First-principles data

wurtzite aluminium nitride (space group P63mc), substitutional Y impurity at the Al site neighboring a substitutional Mg impurity at the Al site (Y_Al–Mg_Al), charge +1, spin 1, about C1 symmetry, nucleus: N with 2 Al at 1.88 to 1.91 Å, 1 Mg at 2.10 Å and 1 Y at 2.19 Å, with the most spin by PBEsol on HSE06 geometries → isotropic ¹⁴N hyperfine coupling a 9.14 MHz, axial ¹⁴N hyperfine coupling b (A∥ = a + 2b) 10.7 MHz, quadrupole coupling eQVzz/h of ¹⁴N 2.84 MHz, net spin on the atom (in its Voronoi cell) 0.538 electrons
CdMg3Te4 (space group P-43m), substitutional Sn impurity at the Mg site (Sn_Mg), chemically ordered alloy by r2SCAN+rVV10 → Bader charge of the Sn atom (defect charge +2) 0.88 e, Bader charge of the Sn atom (defect charge +1) 0.77 e, Bader charge of the Sn atom (defect charge 0) 0.71 e
SiGe:Be (F-43m, N_Be = 7.3×10²⁰ cm⁻³, 3.12% of Si sites), ordered alloy phase, periodic dopants in the neutral charge state, undoped r2SCAN lattice vectors, spin-orbit effects omitted by r²SCAN (remark: not checked against measurements) → dopant scattering potential for holes (rms matrix element times cell volume, between states 0.57 Å⁻¹ apart and 0.34 eV from the band edge) 87 eV Å³
In-Zn-O in the amorphous phase (In:Zn at. ratio 1:1), O atom (bonded to 4 In and 1 Zn; to 3 In and 1 Zn without the defect; 2.96 Å from the defect) at an O vacancy holding one H (charge -1; as H on metal; the missing O was bonded to 3 In; nearest metals In at 2.1 Å, In at 2.2 Å, In at 2.3 Å, Zn at 3.1 Å and Zn at 3.2 Å) by HSE06 on r2SCAN geometries (remark: such values missed their lab check; a learned potential made the glass; it may ionize in a larger cell; metals trap two of the electrons, and in HSE06 such forms are almost never as stable as charge +1) → quadrupole coupling C_Q of ¹⁷O -1.61 MHz
amorphous Ga-Zn oxide (Ga:Zn = 1:2), Zn atom (bonded to 4 O; 3.09 Å from the defect) at interstitial H (charge -1; as H on metal; nearest metals Ga at 1.6 Å, Zn at 2.9 Å, Zn at 3.1 Å, Ga at 3.2 Å and Zn at 3.4 Å) by LAK on r2SCAN geometries (remark: such values missed their lab check; a learned potential made the glass; usually not the lowest form at this charge) → quadrupole coupling C_Q of ⁶⁷Zn -20.4 MHz
4H-SiC(11-20) with an overlayer of SiO2, Si atom (bonded to 3 O at 1.61 to 1.63 Å and 1 Si at 2.49 Å; 1.4 Å from the defect's centre; 4.6 Å into the amorphous SiO2 from the interface) at an O vacancy (charge 0; 3.9 Å into the amorphous SiO2 from the interface) in a stack by HSE06 ΔSCF (remark: atoms' shifts narrowly missed their lab check; one small model of the interface; the frozen core made Si's shifts 12% too large in test molecules) → core-level Si 2p binding-energy shift (relative to the same atom without the defect) -0.53 eV
OH⁻ attack on a HfF3-OHf(OH)3 cluster representing HfO2 with Hf–O bond rupture in aqueous medium, 1 M etchant, +3 explicit H2O, hydrolytic cleavage by ωB97M-V/C-PCM//B3LYP-D4 (remark: this method missed its lab check; the metal has fewer neighbors than in many solids, so may react far more easily than its film; the metal may hold too few waters; ωB97M-V's barriers on metals are below measured ones; forms with a further bridge, which can be much lower, were left out) → Gibbs energy barrier at 25 °C (largest rise from the reactants or any minimum reached first) 79.6 kJ/mol, log10 of the Eyring rate per bond in s⁻¹ (25 °C, 1 mol/L of etchant) -1.2
ferroelectric orthorhombic hafnium(IV) oxide, substitutional Y impurity at the Hf site neighboring a substitutional La impurity at the Hf site (Y_Hf–La_Hf), charge -1, spin 1/2, about C1 symmetry, nucleus: Hf with 7 O at 2.03 to 2.27 Å, 2.06 Å from the atom with the most spin by r2SCAN on HSE06 geometries (remark: this charge is never the stable one; the electron may be partly the host's own; the isotropic part lacks core polarization) → isotropic ¹⁷⁷Hf hyperfine coupling a -22.4 MHz, axial ¹⁷⁷Hf hyperfine coupling b (A∥ = a + 2b) -0.69 MHz
clean Si0.75Ge0.25(001)-2×1, band of the Si-H stretch of SiH bonded to three Si (one mode per cell) at the reacting site after the step AsH3(g) → AsH2* + H* (at the two atoms of one dimer (bare Si and bare Si)), 2.4 nm² cell by r2SCAN+rVV10 (remark: the product may have lower forms) → mean length of the stretching bonds 1.492 Å, Cartesian force constant between the bond's two atoms (along the bond) 16.2 eV/Å²
low-cristobalite SiO2(101) (single-silanol coverage: 4.9 nm⁻²), band of the Al-O stretch of OH bonded to Al (one mode per cell) at the reacting site after the step Al-O-H* + HfCl4 → Al-O-HfCl3* + HCl (earlier: AlMe3 monomer binds at O-H and loses Me as CH4, then H2O replaces the grafted group's Me with OH, releasing CH4 (twice)), simulation cell of 1.6 nm² by PBEsol (remark: such values missed their lab check in r2SCAN+rVV10; the product may have lower forms; less sure, as it couples to atoms that were held) → harmonic wavenumber 798 cm-1
previously adsorbate-free (110) face of rutile-structure SnO2 in which 2 fluorine atoms take the place of each of 3.1 oxygen atoms per nm², reaction O(surface) + F2(g) → 2 F(surface) + 1/2 O2(g), cell area 1.29 nm² by RPBE//r2SCAN+rVV10 (remark: not checked against measurements; sensitive to the slab's thickness) → mean reaction energy (from zero up to this coverage) -4.38 eV
Ge4SeS3 (space group P-1), P on Ge's site, an ordered alloy, on the 2i site with 2 S + 1 Se neighbours at a mean 2.47 Å, with the pure elements as reservoirs by HSE06 (remark: not checked against measurements) → formation energy with Fermi level in mid gap 1.03 eV, most stable charge with Fermi level in mid gap 1 e, formation energy with Fermi level at valence band top (charge +1) 0.21 eV, formation energy with Fermi level at valence band top (charge -1) 2.30 eV
(2×1)-reconstructed silicon (100) surface with one fluorine atom bonded to each dimer atom, one impact of a neutral 25 eV Kr atom, 0° incidence, line of flight 1.31 Å from Si located 2.5 Å under the top and 0.63 Å from Si located 3.9 Å under the top, surface temperature 0 K by r2SCAN+rVV10 on r2SCAN geometries (remark: not checked against measurements; one trajectory, not a mean) → lasting energy change (of the relaxed slab holding the Kr and whatever left it, at rest, over the untouched slab and the free projectile) 6.42 eV
(11-20) facet of α-AlF3, ligand transfer F* + Al(CH3)3 → CH3* + AlF(CH3)2, which hands CH3 to a top Al atom (originally bonded to 5 F), cell area 1.39 nm² by rev-vdW-DF2//r2SCAN+rVV10 (remark: not checked against measurements) → energy of the most strongly bound state found (relative to the separated reactants) -2.45 eV, reaction energy (from the most strongly bound state found to the separated products) 2.10 eV
*CH2NH2 → *CH2NH + *H on NiAl(100) (Al-terminated) by optB88-vdW//rev-vdW-DF2 (remark: the same calculation in rev-vdW-DF2 missed its lab check) → activation barrier from the adsorbed reactant 0.91 eV
BaF2(111), reaction Ba* + 2 F* + 2 SiH4(g) → Ba vacancy + BaH2(g) + 2 SiH3F(g) at a top Ba atom (originally bonded to 7 F), 1.48 nm² cell by rev-vdW-DF2//r2SCAN+rVV10 (remark: r2SCAN+rVV10 missed its lab check on which materials etch) → overall reaction energy per atom removed 8.13 eV
single Zr atom on freestanding GaS monolayer with one S vacancy in the top S layer, at its adsorption site for approach from above by r2SCAN+rVV10 → Bader charge of Zr 1.35 e, Hirshfeld moment of Zr 0.00 μB, net spin moment 0.0 μB, shortest Zr-Ga distance 2.60 Å, shortest Zr-S distance 2.62 Å
nickel (space group Fm-3m), free-standing (111) nanofilm (thickness 0.8 nm), number of atomic layers: 4, T: 300 K, transport axis: [10-1] by PBEsol (remark: not checked against measurements) → ballistic conductance per width 16.3 G₀/nm, ballistic conductance per cross-sectional area 1.58 ×10¹⁵ S/m², ratio to the bulk's ballistic conductance per area 0.828, ratio to the bulk's conductivity (at the same constant relaxation time) 0.855, share of the ballistic conductance in the majority spin channel 34 %
[Cu(C8H4O4)(H2O)4](aq), square pyramidal, doublet, ligand bound by 1 carboxyl O; ligand, in any protonation state: phthalate by B3LYP-D4/C-PCM with 12 explicit outer waters → mean bond length from Cu to the ligand's carboxyl O 1.971 Å, mean bond length from Cu to water 2.103 Å, number of hydrogen bonds donated to the outer waters 5, number of hydrogen bonds accepted from the outer waters 6
gas-phase dissociative electron attachment e⁻ + Ti(SiH3)(NMe2)3 → Ti(SiH3)(NMe2)2⁻ + NMe2 by ωB97M-V//ωB97X-D3(BJ) (remark: not checked against measurements) → thermochemical threshold energy at 0 K 2.58 eV
added Ga atom in a-Ni50Ta50, seeded in the largest open-volume sites and relaxed, site-averaged by r²SCAN (remark: a learned potential made the glass) → Bader charge of Ga (at the easiest hop's saddle) -0.33 e, Bader volume of Ga (at the easiest hop's saddle) 14.1 Å³, magnetic moment of Ga (at the easiest hop's saddle) 0 μB, distance from Ga to its nearest atom (at the easiest hop's saddle) 2.31 Å
hydroxylated α-Al2O3(0001), with 15.3 bridging OH per nm², O atom (in CH3AlClO3; bonded to O and Al; accepting an H bond from O) of the adsorbed product of the step O-AlMeCl* + O3 → O-AlCl(OOOMe)* (earlier: AlMe2Cl monomer binds at O-H and loses Me as CH4), coverage 0.73 per nm² by r2SCAN ΔSCF on r2SCAN+rVV10 geometries (remark: not checked against measurements; the product may have lower forms) → initial-state part of the O 1s shift (relative to O bonded to O in gaseous O3) -3.76 eV
second intermediate in the F⁻-mediated aqueous cleavage of the Hf-O bond of the HfO2 model cluster Hf(OH)3-OHf(OH)3, 2 further explicit waters, etchant at 1 mol/L, a path on which the metal first binds the new group; at this point: with the bond whole and a new group other than water on the metal by B3LYP-D4/C-PCM → Hf-O distance (bond to the leaving group) 2.184 Å, Hf-F distance (new bond) 2.041 Å, angle between the new bond and the bond to the leaving group 85 degrees
bare Ta(110) surface, N atom (bonded to 2 C and Hf) of intact adsorbed HfCp(NMe2)3, adsorbed at a surface density of 0.81 × 10¹⁴ per cm² by PBEsol ΔSCF on r2SCAN+rVV10 geometries (remark: not checked against measurements; partly dissociated, with a bond stretched by over 18%; the hole is probably overscreened in this small cell; a charge-transfer final state, so the main line may lie higher) → core-level N 1s binding-energy shift (relative to N bonded to 2 C and Hf in gaseous HfCp(NMe2)3, a mean over 3 such atoms, after adding the adsorbate-free surface's work function) 0.21 eV